{"compound": "amorphous mixed oxide of indium, gallium and zinc in the atomic proportions 1:2:1", "system": "O atom (bonded to 1 In, 1 Ga and 1 Zn; 3.31 Å from the defect) at interstitial H (charge -1; as a hydroxyl; nearest metals Ga at 2.3 Å, Ga at 2.4 Å, In at 2.5 Å, Ga at 2.6 Å and In at 2.9 Å)", "method": "HSE06 on r2SCAN geometries", "remark": "such values missed their lab check; a learned potential made the glass; metals trap two of the electrons, and in HSE06 such forms are almost never as stable as charge +1; includes a lasting rearrangement of the glass", "¹⁷O C_Q [MHz]": 5.12}
{"compound": "Si0.5Ge0.5(100)-(2×1), with one Cl on each dimer atom", "system": "etch step (*Ge)2GeCl2 + HCl(g) → (*Ge)GeCl3 + *GeH (HCl breaking the Ge-Ge back bond; once the site has reacted with 1 HCl), at the Ge that starts bonded to Cl at 2.17, Cl at 2.18, Ge at 2.45 and Ge at 2.46 Å, whose 2.46 Å bond breaks, 1.22 nm² cell", "method": "HSE06-D3(BJ)//r2SCAN+rVV10", "remark": "includes the strain of a crowded layer; its k-points omit Γ, so the gap may be too wide; one random arrangement of the alloy", "calculated gap between the highest occupied and lowest unoccupied levels of the thin slab before reaction, including surface states [eV]": 1.93, "vacuum-aligned HOMO level of the starting slab [eV]": -6.62, "E_LUMO − E_vac of the slab before reaction [eV]": -4.69, "calculated HOMO–LUMO gap of the thin slab at the transition state, including surface states [eV]": 0.99, "calculated band gap of the thin slab with adsorbed products, including surface states [eV]": 2.07}
{"compound": "monoclinic O2Zr", "system": "substitutional C on the O site next to substitutional Si on the Zr site, ground-state configuration in each charge state", "method": "r²SCAN", "remark": "not checked against measurements", "ΔV_rel (q = +2, EF = EV) [Å^3]": -2.7, "ΔV_rel (q = +2, EF = EC) [Å^3]": -2.5, "strain derivative of the defect formation energy, dE_f/dε, for biaxial tension in the (001) plane, q = +2, EF at the VBM [meV/%]": -32, "slope of defect formation energy vs. tensile strain, uniaxial stress along [100], charge +2, Fermi level at the valence band edge [meV/%]": -40}
{"compound": "dissociation of adsorbed MoI into adsorbed Mo and I on Si-terminated Mo3Si(110) precovered with 11.8 Si per nm²", "system": "1.35 nm² surface supercell", "method": "RPBE//rev-vdW-DF2", "remark": "this method puts whole depositions too far uphill; the surface itself rearranges", "reaction energy with each species adsorbed separately [eV]": 0.20}